First-principles data

Q: What does DFT (r2SCAN) give for BaMnGe2S6 (C2/c, monoclinic)?
A: The dE_g/dP is -2.7 meV/GPa, the calculated band gap volume deformation potential is 0.13 eV, the calculated volume deformation potential of the minimum direct band gap is -0.31 eV, the fractional change in magnetic moment per fractional change in volume is 0.10 and the inverse volume compressibility is 46.4 GPa.

Q: What does DFT (r2SCAN) give for Y6WO12 (R-3)?
A: The dE_g/dP is -12.1 meV/GPa, the calculated band gap volume deformation potential is 1.89 eV, the calculated volume deformation potential of the minimum direct band gap is 2.00 eV and the inverse volume compressibility is 156 GPa.

Task: estimate the r2SCAN+rVV10 result for AgHg2BSe4 (I-4, tetragonal).
Answer: dE_g/dP 34.9 meV/GPa, calculated band gap volume deformation potential -2.24 eV, calculated volume deformation potential of the minimum direct band gap -2.24 eV and inverse volume compressibility 64.4 GPa

Task: estimate the DFT (r2SCAN) result for SrNH (Pnma, orthorhombic).
Answer: dE_g/dP -44.4 meV/GPa, calculated band gap volume deformation potential 2.34 eV, calculated volume deformation potential of the minimum direct band gap 4.89 eV and inverse volume compressibility 52.7 GPa

Task: estimate the r2SCAN+rVV10 result for C6H12CaO14P2 (P-1).
Answer: dE_g/dP -95.6 meV/GPa, calculated band gap volume deformation potential 1.71 eV, calculated volume deformation potential of the minimum direct band gap 1.33 eV and inverse volume compressibility 17.9 GPa

Task: estimate the DFT (r2SCAN) result for BaMg2(PO4)2 (P-3, trigonal).
Answer: dE_g/dP 41.6 meV/GPa, calculated band gap volume deformation potential -3.06 eV, calculated volume deformation potential of the minimum direct band gap -2.98 eV and inverse volume compressibility 73.5 GPa

Task: estimate the r2SCAN+rVV10 result for C27H18Br2 (C2, monoclinic).
Answer: dE_g/dP -165 meV/GPa, calculated band gap volume deformation potential 1.54 eV, calculated volume deformation potential of the minimum direct band gap 1.56 eV and inverse volume compressibility 9.3 GPa

Q: What does DFT (r2SCAN) give for Nd3AgSiS7 (P6_3, hexagonal) (remark: 4f levels left out)?
A: The dE_g/dP is -20.6 meV/GPa, the calculated band gap volume deformation potential is 1.47 eV, the calculated volume deformation potential of the minimum direct band gap is 0.75 eV and the inverse volume compressibility is 71.3 GPa.